Computed values

Formula  Space group  Case  Theory  Remark  Specific surface energy [J/m²]
HfTiNbN3  Imm2  (010) surface, 8.7 Å film  DFT (PBEsol)  -  1.63
TiNbGe4  F222  (1 1 0) facet, t_film = 6.5 Å  DFT (PBE)  doubtful: it includes the strain energy of another functional's geometry  1.35
ordered Sn0.5Ge0.5O2  P-421m  (1 0 0) facet, t_film = 9.2 Å  DFT (LDA)  doubtful: it includes the strain energy of another functional's geometry  1.49
ZnSnAs2  P3m1  (11-20) facet, t_film = 4.2 Å  DFT (LDA)  -  0.56
trigonal Te  P3121  (10-11) facet, t_film = 14.8 Å  TPSS  doubtful: it includes the strain energy of another functional's geometry  0.46
MgCd2Zn3O6  C2  (1 0 0) facet, t_film = 5.1 Å  DFT (PBE)  -  0.81
TiGeSi  Fdd2  (1 0 0) facet, t_film = 6.1 Å  DFT (PBE)  doubtful: it includes the strain energy of another functional's geometry  1.77
HfTaN2  P-6m2  (11-20) facet, t_film = 6.0 Å  DFT (PBEsol)  -  2.68
WC-type NbN  P-6m2  (11-20) surface, 4.4 Å film  DFT (PBE)  -  2.91
ordered InP0.5As0.5  R-3m  (11-20) facet, t_film = 3.9 Å  MS2  doubtful: it includes the strain energy of another functional's geometry  0.52
In3Al2GaP3As3  Cm  (0 1 0) facet, t_film = 12.3 Å  revPBE  doubtful: it includes the strain energy of another functional's geometry  0.58
IrPt3  P4/mmm  (1 1 0) facet, t_film = 5.9 Å  DFT (PBE)  -  2.03
TaW2C3  P-6m2  (11-20) facet, t_film = 8.8 Å  DFT (PBEsol)  -  3.73
LiPS3  C2/m  (1 1 0) facet, t_film = 22.5 Å  MACE-MPA-0 (machine-learned potential)  -  0.03
PdNi3  Pmmn  (1 0 0) facet, t_film = 4.1 Å  DFT (LDA)  doubtful: it includes the strain energy of another functional's geometry  2.40
RhCo2  P-3m1  (10-10) facet, t_film = 11.3 Å  SevenNet-0 (machine-learned potential)  -  2.11